We ran TASK on a regular Si atom (as a self-trapping site) near the interface of SiO2 on Si(001) (model 3) (4.1 Å into the amorphous SiO2 from interface 2, at a site bonded to 4 O) (remark: one site in one model; shallow levels aren't counted) and found that its stable charge state throughout the Si band gap is 0.00 e.

We ran DFT-r2SCAN on an O vacancy near the interface of HfO2/SiO2 on the Si(110) substrate (in amorphous SiO2, 0.2 Å from interface 1 with the upper Si(110) face, site coordinated by 2 Si) (remark: one site in one model; shallow levels aren't counted) and found that its stable charge state throughout the Si band gap is 0.00 e.